Calculated properties

Compound & Symmetry & Case & Theory & Remark & Result \\
\hline
monoclinic HfZrPtTe5S & #8 & - & PET-OMAD-S (machine-learned potential) & doubtful: it includes the strain energy of another functional's geometry & HfZrPtS6–HfZrPtTe6 mixing energy (Cm endmembers as reference) 26.59 meV/atom \\
hexagonal LiBaSb & #187 & - & DFT-r2SCAN & - & hole effective mass (harmonic mean over directions) 0.224 m_e \\
monoclinic VP4 & #15 & (100) plane strained biaxially by -0.8% & PET-OMat-S (machine-learned potential) & - & strain energy 1.160 meV/atom; mean in-plane normal stress in the tension-positive convention -1.380 GPa \\
Zn3S2Te & P3m1 & - & Stillinger-Weber (force field) & - & average volume per atom 23 Å³ per atom \\
rhombohedral Pb5S2Se2Te & #160 & - & MN15-L & - & calculated minimum direct energy gap 0.685 eV \\
SnMoS4 & Amm2 & - & HSE06+D3(BJ) & - & enthalpy of formation -0.4 eV atom⁻¹ \\
SnSiGe2 & P3m1 & +3% uniaxial strain along [1-100] & GFN1-xTB (tight binding) & - & average volume per atom 26 Å³ per atom \\
TiNiGe half-Heusler & - & - & DFT (LDA) & - & stiffness matrix element C44 105.3 GPa; Poisson's ratio νH in the Hill approximation 0.267; aggregate compressional wave velocity VP 6.575 km/s; transverse elastic wave velocity in the polycrystal 3.705 km/s; θD^el 507.3 K \\
monoclinic BaSrZn2In2 & #8 & - & DFT-HSE06 & - & average volume per atom 29 Å³ per atom \\
pyrite-type GeN2 & Pa-3 & +1.5% biaxial strain in the (001) plane, other dimensions held & RS-DDH & - & calculated minimum direct energy gap 3.881 eV \\
Ag2CdSnSe3S & Pm & - & PET-OMAD-S (machine-learned potential) & - & average volume per atom 26 Å³ per atom \\
monoclinic PdPtZn10 & #12 & - & DFT-r2SCAN & - & density ρ 9.498 g cm⁻³; mean distance to the closest neighbouring atom 2.674 angstrom; lattice parameter a 7.717 angstrom; length of lattice vector b 7.408 angstrom; c-axis lattice parameter 6.151 angstrom; lattice angle β of the conventional cell 108.2 degrees \\
tetragonal BaZn4Si3 & #123 & - & PET-OMat-S (machine-learned potential) & - & lowest zone-center optical phonon frequency (negative if imaginary) 65.29 cm⁻¹ \\
tetragonal TiZn2Sb & #123 & - & HISS & - & calculated VBM–CBM gap 0.0 eV \\
monoclinic Y2LuF3Br6 & #12 & - & DFT (LDA) & doubtful: it includes the strain energy of another functional's geometry & enthalpy of formation -2.9 eV atom⁻¹ \\
Sr2YLaIr & P4/mmm & - & r²SCAN-L & - & enthalpy of formation -0.1 eV atom⁻¹ \\